Computed values

Compound & Symmetry & Theory & Sommerfeld coefficient [mJ/(mol K²)] \\
\hline
LaPdSi & P-6m2 & PBEsol with the coupling to phonons & 11.84 \\